Calculations on Cd substituting for Al in Ti2GaAl in Pmmm (25% Cd) with DFT (PBE) yield a DOS within ~0.4 eV of EF of 0.844 states/eV per atom.